DFT results

According to r2SCAN, HfPt5Sb2 (hafnium platinum antimonide) (space group I4/mmm, #139) has a compression modulus of 55 GPa.
At the band alignment in G0W0 (on r2SCAN's bands) level, the (010) surface plane of Cl1 Ga1 Hg1 S2 (space group Cmc21, #36) shows an E_vac − E_VBM (G0W0, lowest-energy surface) of 8.03 eV and an EA (G0W0) of 5.51 eV.